First-principles data

According to GFN1-xTB (tight binding), GeSi2N4 [Cc] ((010)-plane biaxial strain: -1%) has a strain energy per atom of 2.465 meV/atom and an avg. in-plane stress (+ = tension) of -3.616 GPa. At the r2SCAN+rVV10 level, WMoSe2Te2 [P-6m2] ((0001)-plane biaxial strain: -1.2%) (remark: doubtful: it includes the strain energy of another functional's geometry) shows a strain energy per atom of 12.52 meV/atom. According to DFT (PBEsol), a freestanding sheet of WTe2 (biaxially strained in plane by -0.5%) has a strain energy per atom of 0.752 meV/atom and an average in-plane stress (tensile positive) of -0.583 N/m. According to PBE+D3(BJ), TiSnS3Te [P3m1] (+0.5% biaxial strain in the (0001) plane) has a strain energy per atom of 0.341 meV/atom and an avg. in-plane stress (+ = tension) of 0.660 GPa. According to DFT (r2SCAN), Hf2N2O [C2/c] (-3% biaxial strain in the (001) plane, other dimensions held) has a strain energy per atom of 48.09 meV/atom and an avg. in-plane stress (+ = tension) of -21.69 GPa. At the MACE-MPA-0 (machine-learned potential) level, HfWC2 [R-3m] (under uniaxial strain of +2% in the [1-100] direction, other dimensions fixed) shows a strain energy per atom of 7.719 meV/atom and a uniaxial stress σ (positive in tension) of 10.80 GPa. According to DFT (PBE), TiO2 [P3_121] (uniaxially strained by -0.5% along [0001]) has a strain energy per atom of 0.084 meV/atom and a uniaxial stress σ (positive in tension) of -0.224 GPa. At the PET-OMAD-S (machine-learned potential) level, half-Heusler TiPtGe (uniaxially strained by +0.8% along [001]) shows a strain energy per atom of 0.356 meV/atom and a uniaxial stress σ (positive in tension) of 0.829 GPa. According to DFT (PBE), Al2InN3 [Cmc2_1] ((001)-plane biaxial strain: +1.5%) has a strain energy per atom of 6.027 meV/atom and an avg. in-plane stress (+ = tension) of 5.174 GPa. According to PET-OMat-S (machine-learned potential), Nb2CN [P3m1] (+3.6% uniaxial strain along [1-100], other dimensions held) has a strain energy per atom of 14.72 meV/atom and a uniaxial stress σ (positive in tension) of 9.423 GPa. At the PET-OMAD-S (machine-learned potential) level, Zn2SnGeO6 [R3] (-2% biaxial strain in the (0001) plane) shows a strain energy per atom of 10.29 meV/atom and an avg. in-plane stress (+ = tension) of -7.807 GPa. According to GFN1-xTB (tight binding), GeSi7 [P-43m] (ε_biax = -2.25% in the (001) plane, all other strains zero) has a strain energy per atom of 14.20 meV/atom and an avg. in-plane stress (+ = tension) of -4.819 GPa. According to DFT (PBE), orthorhombic Ag3Sn (ε_biax = +1.5% in the (001) plane, all other strains zero) (remark: doubtful) has a strain energy per atom of 4.172 meV/atom. At the PET-OMAD-S+D3(BJ) (machine-learned potential) level, ScSbSeTe2 [P2_1/m] (ε_biax = -4.5% in the (001) plane, all other strains zero) shows a strain energy per atom of 37.75 meV/atom and an avg. in-plane stress (+ = tension) of -5.508 GPa. According to MACE-MPA-0 (machine-learned potential), Si3Sn [P-4m2] (-0.8% biaxial strain in the (001) plane) has a strain energy per atom of 0.926 meV/atom and an avg. in-plane stress (+ = tension) of -0.772 GPa. At the PET-OMAD-S (machine-learned potential) level, RuCu2Al6 [I4/mmm] (-1.5% biaxial strain in the (001) plane) shows a strain energy per atom of 3.107 meV/atom and an avg. in-plane stress (+ = tension) of -2.007 GPa. According to Stillinger-Weber (force field), Cd5HgSe3Te3 [Cm] (uniaxially strained by +1% along [100]) has a strain energy per atom of 0.576 meV/atom and a uniaxial stress σ (positive in tension) of 0.601 GPa. At the DFT (PBEsol) level, Si5C3Ge2 [I-4m2] (-1.6% biaxial strain in the (001) plane) (remark: doubtful) shows a strain energy per atom of 4.440 meV/atom. At the PET-MAD-S 1.6+D3(BJ) (machine-learned potential) level, GeSSe [P3m1] (uniaxially strained by +1% along [1-100]) shows a strain energy per atom of 0.630 meV/atom and a uniaxial stress σ (positive in tension) of 0.983 GPa. At the PET-MAD-S 1.6 (machine-learned potential) level, Hf3Zr2N5 [C2/m] (uniaxially strained by -2% along [100]) shows a strain energy per atom of 3.876 meV/atom and a uniaxial stress σ (positive in tension) of -5.219 GPa. At the DFT (r2SCAN) level, K6Si2O7 [P21/c] (+4.5% biaxial strain in the (100) plane, other dimensions held) shows a strain energy per atom of 20.14 meV/atom and an avg. in-plane stress (+ = tension) of 4.076 GPa. At the PBE+D3(BJ) level, cubic CsHgCl3 [Pm-3m] (uniaxially strained by +1.5% along [110]) shows a strain energy per atom of 0.450 meV/atom and a uniaxial stress σ (positive in tension) of 0.432 GPa. At the DFT (r2SCAN) level, Si2GeSn [Pm] ((010)-plane biaxial strain: +3%) shows a strain energy per atom of 20.58 meV/atom and an avg. in-plane stress (+ = tension) of 4.379 GPa. According to DFT (PBEsol), In3AlN4 [R3m] ((10-10)-plane biaxial strain: -2%) has a strain energy per atom of 9.604 meV/atom and an avg. in-plane stress (+ = tension) of -5.310 GPa. According to DFT (PBEsol), a sheet of MoSeTe (-1.5% biaxial strain in its plane) has a strain energy per atom of 7.033 meV/atom and an average in-plane stress (tensile positive) of -2.122 N/m. At the DFT (PBE) level, Cs4GaNbBr12 [R-3m] (under uniaxial strain of +1% in the [1-100] direction, other dimensions fixed) shows a strain energy per atom of 0.067 meV/atom and a uniaxial stress σ (positive in tension) of 0.107 GPa. At the Tersoff (force field) level, β-quartz SiO2 (uniaxially strained by +0.5% along [11-20]) shows a strain energy per atom of 0.096 meV/atom and a uniaxial stress σ (positive in tension) of 0.429 GPa. At the SevenNet-l3i5 (machine-learned potential) level, GeSi3O8 [C2/m] (-0.75% biaxial strain in the (100) plane) shows a strain energy per atom of 1.486 meV/atom and an avg. in-plane stress (+ = tension) of -3.779 GPa. At the PET-OMAD-S (machine-learned potential) level, HgZn3Se2Te2 [P3m1] ((0001)-plane biaxial strain: -3%) shows a strain energy per atom of 13.88 meV/atom and an avg. in-plane stress (+ = tension) of -2.840 GPa. At the DFT (PBE) level, ScInGaN3 [P3m1] (ε_biax = -2.4% in the (10-10) plane, all other strains zero) shows a strain energy per atom of 19.46 meV/atom and an avg. in-plane stress (+ = tension) of -11.96 GPa. At the DFT (PBEsol) level, Zr3TiPt4Si4 [Pm] ((001)-plane biaxial strain: +2%) shows a strain energy per atom of 13.52 meV/atom and an avg. in-plane stress (+ = tension) of 6.693 GPa. According to PET-OMat-S (machine-learned potential), Sc3CoBC3 [Cm] (uniaxially strained by +0.75% along [100]) has a strain energy per atom of 0.481 meV/atom and a uniaxial stress σ (positive in tension) of 1.812 GPa.